r²SCAN+rVV10 gives the etch step *RhF3 + *F → RhF4(g) (the Rh is an adatom, and takes F from the terrace) on Rh(111) with 9.1 F per nm² on its terrace (0.99 nm² cell) (remark: not checked against measurements; its electronic state is in doubt; r2SCAN+rVV10's magnetism here may be an artefact; the open-shell product is less sure) a ΔE_rxn (to separated products) of 2.10 eV, a desorption energy (E_des) of the gas-phase product of 2.89 eV and a desorption energy of the gaseous product from its lowest adsorbed form found of 2.94 eV.

rev-vdW-DF2 predicts that the reaction P2* → 2 P* on Al/Ir-terminated IrAl(110) (remark: not checked against measurements; an adsorbate's atoms are at most weakly bonded to each other) has a reaction energy with each species adsorbed separately of -0.06 eV.

optB88-vdW//rev-vdW-DF2 gives the reaction Ti(N(CH3)2)3(Cp)* + H* → Ti(N(CH3)2)3* + CpH* on Si-terminated C54-TiSi2(111) (remark: this method puts whole depositions too far uphill) a reaction energy with each species adsorbed separately of -0.04 eV.

RPBE//r²SCAN+rVV10 gives the etch step (*Ge)2GeBr2 → the surface without it + GeBr2(g) (GeBr2 leaving; once the site has reacted with 1 Br2) on Br/Ge(100)-(2×1) with Br-Ge-Ge-Br dimers (computational cell spanning 1.28 nm² in the surface plane) (remark: r2SCAN+rVV10 missed its lab check on desorption; includes the strain of a crowded layer) a reaction energy ΔE with the products at infinite separation of -1.83 eV.

rev-vdW-DF2//r²SCAN+rVV10 predicts that the reaction HfCp(NMe2)3 → Hf(C5H5)(NMe2)2* + NMe2* (HfCp(NMe2)3 = (cyclopentadienyl)tris(dimethylamido)hafnium) at a full inhibitor layer of butanal (bound by butanal → C4H7O* + ½ H2; 3.8 per nm²) on bare Ru(0001) surface (cell footprint 1.57 nm²) (remark: not checked against measurements) has a reaction energy before product desorption, relative to the separated reactants of 1.26 eV.

RPBE//rev-vdW-DF2 predicts that the MoO2(NH3)Br2(ad) → MoO2(HBr)(NH2)Br(ad) step on the Mo/N termination of β-Mo2N(001) (remark: this method puts whole depositions too far uphill) has a reaction energy with each species adsorbed separately of 1.31 eV.

r²SCAN+rVV10//rev-vdW-DF2 predicts that the dissociation step *B2 → 2 *B on the (111) facet of NiSi terminated by both Ni and Si (remark: not checked against measurements) has a reaction energy with each species adsorbed separately of -0.68 eV.

HSE06-D3(BJ)//r²SCAN+rVV10 gives the reaction Si2H6 → SiH2(SiH3)* + H* (opening one of the surface's Si-Si bonds) on Si(100)-2×1:H, with a single H on every dimer atom (cell footprint 1.18 nm²) (remark: not checked against measurements) a reaction energy before product desorption, relative to the separated reactants of -0.54 eV.

HSE06-D3(BJ)//r²SCAN+rVV10 gives the reaction O-H* + WCl5 → O-WCl4* + HCl on methylated amorphous SiO2 (a model of SiOCH), with 2.8 Si-CH3 and 1.4 OH per nm² (1.45 nm² cell) (remark: not checked against measurements; one patch of a glass that a learned potential made; the slab may have a lower form) a reaction energy before product desorption, relative to the separated reactants of -0.78 eV, a reaction energy including product desorption, relative to the separated reactants of -0.62 eV and a product desorption energy of 0.16 eV.

rev-vdW-DF2 on r²SCAN+rVV10 geometries predicts that the reaction B-O + H2O → B-OH + H-O of one molecule with one B-O bond in Si30B8O72 model of borosilicate glass with four B for every 15 Si (for cleavage of an individual 1.36 Å B–O bond chosen for a low-lying transition state, target B bearing 3 O, departing O shared by 1 B and 1 Si, bridging angle 141°) (remark: the same calculation in r2SCAN+rVV10 missed its lab check on reaction energies; the glass is a bond-switching model) has a ΔrE relative to the infinitely separated molecule and glass, negative if exoergic of -0.40 eV.

r²SCAN+rVV10//rev-vdW-DF2 predicts that the splitting of surface-bound N2H4 into 2 surface-bound NH2 fragments on molybdenum(110) with a pre-existing oxygen coverage of 10.7 atoms per nm² (1.12 nm² of surface per periodic cell) (remark: not checked against measurements; the layer has a lower arrangement that the search missed) has a reaction energy with each species adsorbed separately of -2.50 eV.

rev-vdW-DF2 predicts that the reaction CHCHCHCHCHO* + O* → CHCHCHCCHO* + OH* on Ir(111) (remark: not checked against measurements) has a reaction energy with each species adsorbed separately of 0.05 eV.